monoclinic GeHf<sub>2</sub>O<sub>6</sub> [#5]
functional: MACE-MPA-0+D3(BJ) (machine-learned potential)
heat of formation: -2.95 eV per atom

tetragonal TaW<sub>2</sub> [#139]
functional: PET-OMat-S (machine-learned potential)
heat of formation: -0.11 eV per atom

B2 SiRu
functional: vdW-DF-cx
heat of formation: -0.64 eV per atom
expt.: SiRu (phase not stated): formation enthalpy -67 kJ/mol (298 K)

orthorhombic Cd<sub>11</sub>AuGd<sub>2</sub> [#26]
functional: PBE+U
heat of formation: -0.15 eV per atom

orthorhombic Zn<sub>2</sub>Hg<sub>2</sub>CdS<sub>5</sub> [#44]
functional: PET-MAD-S 1.6 (machine-learned potential)
heat of formation: -0.65 eV per atom

InZr<sub>2</sub>C MAX phase
functional: r2SCAN
heat of formation: -0.87 eV per atom

monoclinic ordered In<sub>0.625</sub>Ga<sub>0.375</sub>Te [#5]
functional: PBE
remark: doubtful: it includes the strain energy of another functional's geometry
heat of formation: -0.25 eV per atom

rhombohedral Hf<sub>4</sub>CaO<sub>8</sub> [#166]
functional: revPBE
remark: doubtful: it includes the strain energy of another functional's geometry
heat of formation: -2.92 eV per atom